First-principles data

According to ωB97X-D3(BJ), the pre-reaction complex of the gas-phase protonolysis Zr(N(CH3)2)4 + HCOOH → Zr(N(CH3)2)3(HCOO) + HN(CH3)2 (singlet spin state) has a Zr-N distance (bond that the reaction breaks) of 2.14 Å, a Zr-N Mayer bond order (bond that the reaction breaks) of 0.65, a H-O distance (bond that the reaction breaks) of 1.05 Å, a H-O Mayer bond order (bond that the reaction breaks) of 0.78, a Zr-O distance (bond that the reaction forms) of 3.64 Å and a Zr-O Mayer bond order (bond that the reaction forms) of 0.06.

At the ωB97X-D3(BJ) level, the gas-phase ligand exchange via proton transfer ZrF4 + (CH3)3CNH2 → Zr((CH3)3CNH)F3 + HF shows a Zr-N distance (new bond in the first product) of 2.01 Å, a Zr-N Mayer bond order (new bond in the first product) of 1.00, a Hirshfeld charge on the Zr in the first product of 0.89 e, a H-F distance (new bond in the second product) of 0.93 Å and a H-F Mayer bond order (new bond in the second product) of 0.97.